Calculated properties

Cu (space group Fm-3m), free-standing 1.24 nm thick (111) film, 6 atomic layers, with 9 F atoms/nm² adsorbed in an ordered layer on the top face by RPBE on rescaled r2SCAN geometries (remark: this method missed its lab check on elements' work functions) => work function (mean of the top and bottom faces) 5.52 eV
one Zn atom on free-standing graphene with a six-atom hole (one ring), where it lands, in a periodic sheet of 66 atoms by r2SCAN+rVV10 => work function (on the atom's side) 4.27 eV
clean W(110), 1.48 nm² of surface per supercell by r2SCAN+rVV10 => work function 4.99 eV
pseudomorphic W overlayer on Ir(110), 3 atomic layers by r2SCAN+rVV10 => work function 4.37 eV, shortest distance from the first layer to substrate Ir 2.65 Å, Bader charge per atom of the first layer 0.71 e, magnitude of the top layer's Hirshfeld spin moment per atom 0.00 μB, top layer's d-band centre relative to the Fermi level 0.08 eV
N(CH₃)₂/CoSi₂(111) adlayer system with Si termination, slab area 1.12 × 10⁻¹⁴ cm² per cell by rev-vdW-DF2 (remark: the surface itself rearranges; the thin slab's top layer has slid) => work function (6.3 per nm²) 3.48 eV, mean Bader charge per adsorbate (6.3 per nm²) -0.75 e
1T-TiS₂ monolayer, free-standing, with one top-side S point vacancy and one Ga atom, deposited from above, final relaxed position, 47 atoms in the periodic sheet by r2SCAN+rVV10 => work function (on the atom's side) 5.31 eV
CH₃/Mo₅Si₃(110) adlayer system with Si termination, slab area 1.01 × 10⁻¹⁴ cm² per cell by rev-vdW-DF2 (remark: the surface itself rearranges; a forced packing, past saturation) => work function (14.9 per nm²) 3.44 eV, mean Bader charge per adsorbate (14.9 per nm²) -0.61 e
an adlayer of NO on Mo(110), 1.12 nm² cell by rev-vdW-DF2 => work function (14.3 per nm²) 6.90 eV, mean Bader charge per adsorbate (14.3 per nm²) -0.55 e, work function (17.8 per nm²) 6.86 eV, mean Bader charge per adsorbate (17.8 per nm²) -0.52 e
clean Ni(100), periodic surface cell, 0.96 nm² in area by rev-vdW-DF2//r2SCAN+rVV10 => work function 5.19 eV
an adlayer of atomic B on Ir(111), 1.03 nm² cell by rev-vdW-DF2 (remark: the surface itself rearranges) => work function (21.3 per nm²) 5.32 eV, mean Bader charge per adsorbate (21.3 per nm²) 0.10 e
Hf/N-terminated HfN(100) with additional Hf adatoms on top, slab area 1.03 × 10⁻¹⁴ cm² per cell by rev-vdW-DF2 (remark: the program warned about an electronic state) => work function (1.0 per nm²) 2.84 eV, mean Bader charge per adsorbate (1.0 per nm²) 0.20 e, work function (9.7 per nm²) 4.16 eV, mean Bader charge per adsorbate (9.7 per nm²) 0.23 e, work function (12.7 per nm²) 4.15 eV, mean Bader charge per adsorbate (12.7 per nm²) 0.13 e
WSi2 (space group I4/mmm), free-standing 1.82 nm thick (110) film, 8 atomic layers by PBEsol on rescaled r2SCAN geometries (remark: this method missed its lab check on elements' work functions) => work function 4.36 eV
O-covered Ru(101̄0) at a coverage of 4.4 O atoms/nm², starting from the clean surface, periodic surface cell, 0.92 nm² in area by r2SCAN+rVV10 (remark: r2SCAN+rVV10's magnetism here may be an artefact; this method missed its lab check on level shifts) => work function 5.42 eV, change in work function from the unmodified surface 0.56 eV
initially bare cubic TaN(100), after adsorbing 7.8 Cl per nm², 0.77 nm² cell by r2SCAN+rVV10 (remark: r2SCAN+rVV10's magnetism here may be an artefact; the starting surface has a lower form) => work function 5.97 eV, change in work function from the unmodified surface 2.85 eV
pseudomorphic Mg on W(100), 1 monolayer by r2SCAN+rVV10 (remark: the slab's magnetism may be an artefact) => work function 3.14 eV, shortest distance from the first layer to substrate W 2.85 Å, Bader charge per atom of the first layer 1.35 e, magnitude of the top layer's Hirshfeld spin moment per atom 0.00 μB
SiH(ads) on Rh(211), slab area 1.07 × 10⁻¹⁴ cm² per cell by rev-vdW-DF2 => work function (15.0 per nm²) 4.36 eV, mean Bader charge per adsorbate (15.0 per nm²) 0.57 e
bare TiN(100), full inhibitor layer of thiophene (bound by thiophene → C4H3S* + ½ H2), 1.78 nm² cell, 3.9 molecules per nm² by r2SCAN+rVV10 (remark: its electronic state is in doubt; this layer may not form) => work function 3.71 eV
pseudomorphic Pb overlayer on W(100), 3 atomic layers by r2SCAN+rVV10 (remark: the slab's magnetism may be an artefact) => work function 3.92 eV, shortest distance from the first layer to substrate W 3.06 Å, Bader charge per atom of the first layer -0.12 e, magnitude of the top layer's Hirshfeld spin moment per atom 0.00 μB
platinum (space group #225), freestanding nanowire (growth direction [100], diameter 0.63 nm), 8-atom repeat unit by r2SCAN on rescaled PBEsol geometries (remark: this method missed its lab check on elements' work functions) => work function 5.24 eV
(CH₃)₃CN on Si-terminated t-MoSi₂(112), slab area 1.24 × 10⁻¹⁴ cm² per cell by rev-vdW-DF2 => work function (3.2 per nm²) 2.95 eV, mean Bader charge per adsorbate (3.2 per nm²) -1.46 e, work function (4.0 per nm²) 3.36 eV, mean Bader charge per adsorbate (4.0 per nm²) -1.41 e
ruthenium film strained to the in-plane lattice constant of fcc Co(110), 1 ML by r2SCAN+rVV10 => work function 4.65 eV, shortest distance from the first layer to substrate Co 2.52 Å, Bader charge per atom of the first layer -0.16 e, magnitude of the top layer's Hirshfeld spin moment per atom 1.05 μB, top layer's d-band centre relative to the Fermi level -1.51 eV
F-covered Al(110) at a coverage of 26.7 F atoms/nm², starting from the clean surface, periodic surface cell, 0.90 nm² in area by RPBE//r2SCAN+rVV10 (remark: a rebuilt layer, which a real surface needn't reach; r2SCAN+rVV10 missed its lab check on level shifts) => work function 3.15 eV, change in work function from the unmodified surface -0.87 eV
ruthenium monoaluminide (space group #221), free-standing (110) nanofilm (thickness 0.63 nm), 3 atomic layers thick, top surface covered by an ordered nitrogen overlayer at 7.9 atoms nm⁻² by r²SCAN (remark: this method missed its lab check on elements' work functions) => work function (mean of the top and bottom faces) 5.27 eV
an adlayer of NO on Al/Rh-terminated RhAl(110), 1.01 nm² cell by rev-vdW-DF2 (remark: at best metastable in rev-vdW-DF2) => work function (15.8 per nm²) 6.39 eV, mean Bader charge per adsorbate (15.8 per nm²) -0.57 e
pseudomorphic Al on bare TiN(100), 2 monolayers by r2SCAN+rVV10 => work function 3.92 eV, shortest distance from the first layer to substrate N 1.93 Å, Bader charge per atom of the first layer 0.40 e, magnitude of the top layer's Hirshfeld spin moment per atom 0.00 μB
pseudomorphic Re overlayer on Pd(100), 2 atomic layers by r2SCAN+rVV10 (remark: the slab's magnetism may be an artefact) => work function 4.74 eV, shortest distance from the first layer to substrate Pd 2.76 Å, Bader charge per atom of the first layer 0.30 e, magnitude of the top layer's Hirshfeld spin moment per atom 0.00 μB, top layer's d-band centre relative to the Fermi level -0.72 eV
single Bi atom on freestanding 1H-NbS₂ monolayer with an S divacancy formed by removing the top and bottom S atoms of one column, adsorbed state, 46-atom supercell of the sheet by rev-vdW-DF2 => work function (on the atom's side) 5.82 eV
pseudomorphic Re on Nb(100), 3 monolayers by r2SCAN+rVV10 => work function 4.42 eV, shortest distance from the first layer to substrate Nb 2.76 Å, Bader charge per atom of the first layer -0.61 e, magnitude of the top layer's Hirshfeld spin moment per atom 0.00 μB, top layer's d-band centre relative to the Fermi level -0.95 eV
tantalum monoarsenide (space group #109), freestanding nanowire (growth direction [110], diameter 0.6 nm), 8 atoms/cell, cell formula Ta₄As₄ by PBEsol on rescaled r2SCAN geometries (remark: this method missed its lab check on elements' work functions; partly reconstructed from the ideal cut) => work function 4.38 eV
OH/TaSi₂(101̄2) adlayer system with Si termination, slab area 1.53 × 10⁻¹⁴ cm² per cell by rev-vdW-DF2 (remark: the surface itself rearranges) => work function (9.8 per nm²) 3.74 eV, mean Bader charge per adsorbate (9.8 per nm²) -0.80 e, work function (11.8 per nm²) 3.71 eV, mean Bader charge per adsorbate (11.8 per nm²) -0.80 e
an adlayer of CN on Al-terminated γ-TiAl(110), 1.37 nm² cell by rev-vdW-DF2 (remark: the surface itself rearranges; at best metastable in rev-vdW-DF2; may be far too high, as forms that rebuild the surface were set aside) => work function (14.6 per nm²) 6.35 eV, mean Bader charge per adsorbate (14.6 per nm²) -1.94 e
pseudomorphic Rh overlayer on V(110), 2 atomic layers by r2SCAN+rVV10 (remark: the slab's magnetism may be an artefact) => work function 5.34 eV, shortest distance from the first layer to substrate V 2.52 Å, Bader charge per atom of the first layer -0.39 e, magnitude of the top layer's Hirshfeld spin moment per atom 0.89 μB, top layer's d-band centre relative to the Fermi level -1.88 eV